When a neutral Mo vacancy defect (Va_{Mo}) in tetragonal V2MoSi (P42/mmc, tetragonal) (vs. pure elements, 32 atoms/cell) is calculated with DFT-LDA (remark: doubtful: it includes the strain energy of another functional's geometry), the defect formation enthalpy ΔHf is 3.0 eV.
When a neutral Al-on-Ag antisite (site 3 of 3) in Sr2Ag4In3Al (P-4m2) (30-atom cell, from the pure elements) is calculated with r²SCAN, the defect formation enthalpy ΔHf is 0.0 eV.
We ran r2SCAN+D3(BJ) on neutral antisite P on the Ga sublattice (P_{Ga}) (site 4 of 5) in monoclinic Ga5AlNP5 (Pm, monoclinic) (vs. pure elements, 24 atoms/cell) and found that its defect formation enthalpy ΔHf is 2.8 eV.
We ran SevenNet-l3i5 (machine-learned potential) on neutral antisite S on the Mn sublattice (S_{Mn}) (6-fold site) in rhombohedral Y3Mn3S8 (R-3m, rhombohedral) (vs. pure elements, 28 atoms/cell) (remark: not the ground state) and found that its defect formation enthalpy ΔHf is 3.4 eV.